Within r2SCAN+rVV10, CsCuPdS5 (space group P21/m) is found to have a formation energy of -0.56 eV/atom.
Within r²SCAN, NaCu4Al8 (space group I4/mmm) (spin-paired calculation) is found to have a formation energy of -0.18 eV/atom.
Nd4Cu2O7 (space group C2/m) was studied in r²SCAN, where its formation energy equals -2.89 eV/atom.
ZrTaC (space group C2/m) was studied in r²SCAN, where its formation energy equals -0.65 eV/atom.